Calculated properties

PET-OMat-S+D3(BJ) (machine-learned potential) gives rhombohedral Ga<sub>3</sub>AlP<sub>3</sub>As (R3m) (-4.5% biaxial strain in the (11-20) plane, other dimensions held) an elastic strain energy of 55.82 meV/atom and a half-trace of the in-plane stress tensor (compression negative) of -10.39 GPa.

EAM (force field) predicts that orthorhombic Fe<sub>3</sub>CoPd<sub>4</sub>Ni<sub>4</sub> (Pmm2) (+1.6% biaxial strain in the (001) plane, other dimensions held) has an elastic strain energy of 6.421 meV/atom and a half-trace of the in-plane stress tensor (compression negative) of 4.941 GPa.

PBEsol predicts that monoclinic In<sub>6</sub>Sn (C2/m) (-0.75% biaxial strain in the (001) plane) (remark: doubtful) has an elastic strain energy of 0.870 meV/atom.

PET-OMat-S (machine-learned potential) predicts that monoclinic RuCo<sub>2</sub>NiSi<sub>8</sub> (C2/m) (+2% biaxial strain in the (100) plane) has an elastic strain energy of 7.088 meV/atom and a half-trace of the in-plane stress tensor (compression negative) of 4.462 GPa.

r²SCAN gives β-tin Si (+2.4% uniaxial strain along [110]) (remark: doubtful) an elastic strain energy of 5.189 meV/atom.

PET-OMat-S (machine-learned potential) gives a nanosheet of Cr<sub>3</sub>CoS<sub>4</sub>Br<sub>4</sub> (+2.4% uniaxial strain along a shortest lattice vector) an elastic strain energy of 4.353 meV/atom and a uniaxial stress (tension positive) of 2.042 N/m.

PBEsol predicts that rhombohedral Sc<sub>2</sub>InGaO<sub>6</sub> (R3) (+1.5% biaxial strain in the (0001) plane, other dimensions held) has an elastic strain energy of 6.789 meV/atom and a half-trace of the in-plane stress tensor (compression negative) of 6.600 GPa.

PET-MAD-S 1.6 (machine-learned potential) gives rhombohedral InGaO<sub>3</sub> (R3c) (-0.8% biaxial strain in the (0001) plane) an elastic strain energy of 1.885 meV/atom and a half-trace of the in-plane stress tensor (compression negative) of -3.452 GPa.